hexagonal Pd2Ge | DFT (r2SCAN) | energy given off on taking up solid S 0.42 eV per S atom | mass that the first step takes up as S 22.5 %
ordered CoGe0.5Si0.5 (space group P2_1, No. 4) | DFT (r2SCAN) (remark: the crystal is unstable) | energy given off on taking up solid S 1.14 eV per S atom
PdNiB (space group Pmn2_1, No. 31) | DFT (r2SCAN) (remark: the crystal is unstable) | energy given off on taking up solid S 0.80 eV per S atom
Fe2AsSe3 (space group Pm, No. 6) | DFT (r2SCAN) (remark: the crystal is unstable) | energy given off on taking up solid S 1.50 eV per S atom